SrF<sub>2</sub>(111) surface, top Sr atom (originally bonded to 7 F) carrying 1 NH2 (the surface has 1 F fewer), 1.29 nm² surface cell by r2SCAN+rVV10 -> atoms-in-molecules (AIM) Bader charge of Sr 1.70 e, Σq_Bader over the ligands -0.81 e, outward movement of the Sr atom 0.01 Å, shortest Sr–surface bond length 2.47 Å, number of remaining Sr–surface bonds 6
ordered In<sub>0.125</sub>Al<sub>0.875</sub>N (Cm), Sr<sub>Al</sub>, ordered alloy, Wyckoff position 2a, coordinated by 4 N at an average distance of 1.91 Å by r²SCAN -> Bader charge of the Sr atom in charge state -1 1.40 e